compound, symmetry, case, method, remark, highest zone-center phonon [cm⁻¹]
Ru4Cu3Al3, Cm, -, PET-OMat-S (machine-learned potential), without LO-TO splitting, 348
La2Pd4P3, No. 119, -, r2SCAN, without LO-TO splitting, 361
BaAl2Ti2O8, P-3, -, PBEsol, without LO-TO splitting, 1003
UCoGa5, No. 123, +2% uniaxial strain parallel to [001], PET-OMat-S (machine-learned potential), without LO-TO splitting, 243
BaMg4GeSi2, No. 123, -, PBEsol, without LO-TO splitting, 395
CoCu4Al7, Cmm2, -, EAM (force field), without LO-TO splitting, 317
TaCoSn, No. 189, -, PET-OMat-S (machine-learned potential), without LO-TO splitting, 272
La2Au6Zn, P-3m1, -, PBEsol, without LO-TO splitting, 197
Fe3Tl2B2, No. 65, -, MACE-MPA-0 (machine-learned potential), without LO-TO splitting, 817
AlHfTaO6, No. 102, -, MACE-MPA-0 (machine-learned potential), without LO-TO splitting, 807
CaCoPtSi2, No. 119, -, SevenNet-0 (machine-learned potential), without LO-TO splitting, 353
C4H12I2CuN20, No. 104, -, SevenNet-l3i5+D3(BJ) (machine-learned potential), doubtful: it relaxed to a cell whose proportions differ from the given one's by over 8%; without LO-TO splitting, 3430
UIr3B2, No. 191, +1.5% uniaxial strain parallel to [0001], LDA, without LO-TO splitting, 665
Nb10Si7, No. 162, -, PBEsol, without LO-TO splitting, 445
TaRuCoCu, Pmmm, -, SOGGA, without LO-TO splitting, 274
HfTi3V8N4, I4mm, -, PET-OMat-S (machine-learned potential), without LO-TO splitting, 634
TiNi2B4, No. 71, -, MACE-MPA-0 (machine-learned potential), without LO-TO splitting, 645
CuPtAl12, R-3, -, MACE-MPA-0 (machine-learned potential), without LO-TO splitting, 300
Ca3In, Cmcm, -, MACE-MPA-0 (machine-learned potential), without LO-TO splitting, 157
LaRu2Zn2C, No. 123, -, HSE06, without LO-TO splitting, 458
Zn4SSe2Te, Pmm2, at 4 GPa, PBEsol, without LO-TO splitting, 327
BaSrPb2S4, No. 10, -, PBEsol, without LO-TO splitting, 243
Ca2ScNbO6, No. 225, -, SevenNet-0 (machine-learned potential), without LO-TO splitting, 865
Pb2SO, No. 51, -, MACE-MPA-0 (machine-learned potential), without LO-TO splitting, 278
SrSnZr2O6, No. 146, -, PBEsol, without LO-TO splitting, 642
Mg4ZnSeTe4, No. 119, -, PBEsol, without LO-TO splitting, 297
TiNb2Pt4Al, No. 166, -, PBEsol, without LO-TO splitting, 438
TaAg2Cu, No. 123, -, PET-OMat-S (machine-learned potential), without LO-TO splitting, 186
CaSrSTe, R3m, -, PBEsol, without LO-TO splitting, 218
SrCaLa2CoTe2O12, No. 146, -, MACE-MPA-0 (machine-learned potential), without LO-TO splitting, 667
TaPt3, No. 225, -, EAM (force field), without LO-TO splitting, 128
C3H5N5, No. 14, at 1 GPa, PET-OMat-S+D3(BJ) (machine-learned potential), without LO-TO splitting, 3094